crystal & case & theory & remark & energy as a hydroxyl beside two trapped electrons less that as a hydride (charge -1) [eV] \\
\hline
H interstitial in 4:1:1 (In:Ga:Zn) amorphous In-Ga-Zn oxide & averaged across sites & HSE06 hybrid DFT & a learned potential made the glass; not checked against measurements; some of its traps are shallow in r2SCAN, and may ionise in a larger cell & -0.50 \\
H at an interstitial site in amorphous In-Zn oxide (In:Zn = 1:2 at. ratio) & averaged across sites & DD-PBE0 & a learned potential made the glass; not checked against measurements; some of its traps are shallow in r2SCAN, and may ionise in a larger cell & -0.26 \\